| compound | symmetry | theory | remark | result | experimental value |
|---|---|---|---|---|---|
| N8Pb3Si3 | R3, no. 146 | DFT-PBEsol | doubtful: the gap is so narrow that the bands may be inverted | electron effective mass 0.13 electron masses | - |
| L12 FeNi3 | Pm-3m, no. 221 | SCAN | - | magnetic moment 1.33 μB per atom | saturation moment per atom = 1.2 μB (Cu3Au type, ordered, approximate) |